[PBEsol] tetragonal ordered Ge0.125Si0.875 (No. 115), (001)-plane biaxial strain: +4.5%: energy relative to the unstrained cell = 37.55 meV/atom, mean in-plane stress, positive in tension = 6.232 GPa
[PBEsol] orthorhombic magnesium silicon nitride (No. 33), uniaxial strain ε = +2.4% along [100]: energy relative to the unstrained cell = 4.534 meV/atom, uniaxial stress, positive in tension = 5.757 GPa
[PBEsol] rhombohedral Al3As2InP2 (No. 160), (0001)-plane biaxial strain: -1%: energy relative to the unstrained cell = 2.301 meV/atom, mean in-plane stress, positive in tension = -1.636 GPa
[PBEsol] monoclinic Au2F8LiNa (No. 12), biaxially strained by +3.6% in the (001) plane, cell otherwise fixed: energy relative to the unstrained cell = 7.997 meV/atom, mean in-plane stress, positive in tension = 2.196 GPa
[r2SCAN+D3(BJ)] rhombohedral InS (indium(II) sulfide) (No. 160), biaxially strained by -3.6% in the (0001) plane, cell otherwise fixed: energy relative to the unstrained cell = 26.06 meV/atom, mean in-plane stress, positive in tension = -4.670 GPa
[HSE06] B1 cadmium(II) selenide, (110)-plane biaxial strain: -1.2%: energy relative to the unstrained cell = 2.527 meV/atom, mean in-plane stress, positive in tension = -1.484 GPa
[PET-OMat-S (machine-learned potential)] cubic BaFeO3 (No. 221), (001)-plane biaxial strain: -0.75%: energy relative to the unstrained cell = 1.069 meV/atom, mean in-plane stress, positive in tension = -1.733 GPa
[LDA] monoclinic CsNbRb2Se3Te (No. 8), uniaxial strain ε = +1% along [010]: energy relative to the unstrained cell = 0.188 meV/atom, uniaxial stress, positive in tension = 0.173 GPa
[PET-OMat-S (machine-learned potential)] tetragonal Nb4Ta3 (No. 139), (110)-plane biaxial strain: +1.5%: energy relative to the unstrained cell = 1.831 meV/atom, mean in-plane stress, positive in tension = 1.262 GPa
[r2SCAN+D3(BJ)] cinnabar (mercury(II) sulfide), (0001)-plane biaxial strain: +1%: energy relative to the unstrained cell = 0.460 meV/atom, mean in-plane stress, positive in tension = 0.358 GPa
[MS0] Ca2Hf3O8 (C2/m), +2.25% shear strain between [100] and [010]: energy relative to the unstrained cell = 0.776 meV/atom, shear stress = 0.810 GPa
[SevenNet-0 (machine-learned potential)] orthorhombic Sc2Se3 (scandium sesquiselenide) (No. 62), (001)-plane biaxial strain: +3%: energy relative to the unstrained cell = 9.436 meV/atom, mean in-plane stress, positive in tension = 2.239 GPa
[r2SCAN] tetragonal Cu2LaLuO2Se2 (No. 99), (100)-plane biaxial strain: -2%: energy relative to the unstrained cell = 7.487 meV/atom, mean in-plane stress, positive in tension = -3.633 GPa
[HSE06] monoclinic NbP2 (niobium diphosphide) (No. 12), biaxially strained by +1% in the (001) plane, cell otherwise fixed: energy relative to the unstrained cell = 4.031 meV/atom, mean in-plane stress, positive in tension = 4.079 GPa
[PBEsol] tetragonal K2Li2SeTe (No. 99), uniaxial strain ε = -1.2% along [110]: energy relative to the unstrained cell = 0.547 meV/atom, uniaxial stress, positive in tension = -0.507 GPa
[r2SCAN] tetragonal manganese mononitride, uniaxial strain ε = +3% along [110] (remark: doubtful): energy relative to the unstrained cell = 5.025 meV/atom
[PBEsol] zinc-blende AlAs (F-43m), +2.4% shear strain between [001] and [110]: energy relative to the unstrained cell = 2.119 meV/atom, shear stress = 1.235 GPa
[PBEsol] rhombohedral GaIn4P3Sb2 (No. 160), biaxially strained by +1.6% in the (11-20) plane, cell otherwise fixed: energy relative to the unstrained cell = 5.611 meV/atom, mean in-plane stress, positive in tension = 1.952 GPa
[GFN1-xTB (tight binding)] trigonal ordered Sn0.0625Ge0.75Si0.1875 (No. 156), (0001)-plane biaxial strain: +1.5%: energy relative to the unstrained cell = 4.373 meV/atom, mean in-plane stress, positive in tension = 1.901 GPa
[revTPSS] tetragonal CsH4KRb2 (No. 123), biaxially strained by -4.5% in the (001) plane, cell otherwise fixed: energy relative to the unstrained cell = 13.23 meV/atom, mean in-plane stress, positive in tension = -1.806 GPa
[PET-MAD-S 1.6 (machine-learned potential)] tetragonal ordered Ta0.5Nb0.5Mo3 (No. 123), biaxially strained by +2% in the (100) plane, cell otherwise fixed: energy relative to the unstrained cell = 15.65 meV/atom, mean in-plane stress, positive in tension = 7.466 GPa
[CHGNet 0.3.0 (machine-learned potential)] alpha-NaFeO2-type HfN2Sr (No. 166), (0001)-plane biaxial strain: -1%: energy relative to the unstrained cell = 2.531 meV/atom, mean in-plane stress, positive in tension = -2.700 GPa
[PBEsol] zinc-blende BeSe (F-43m), +0.5% biaxial strain in the (001) plane: energy relative to the unstrained cell = 0.334 meV/atom, mean in-plane stress, positive in tension = 0.689 GPa
[PBEsol] rhombohedral ZnSnF6 (zinc hexafluorostannate) (No. 148), (0001)-plane biaxial strain: +1.5%: energy relative to the unstrained cell = 0.441 meV/atom, mean in-plane stress, positive in tension = 0.346 GPa